Compound  System  Method  Remark  Cross-section at the top of the only O K-edge NEXAFS peak [Mb]
low-density amorphous structure of InGaZnO4 at 5.24 grams per cubic centimetre  O atom (neighbours Ga at 1.83 Å (which has 4 O), Ga at 1.89 Å (4 O), Zn at 1.94 Å (4 O)), defect-free, quenched sample 4, 1 eV broadening, energy scale calibrated to ZnO's measured peak  r2SCAN with a full core hole  not checked against measurements; a learned potential made the glass  1.12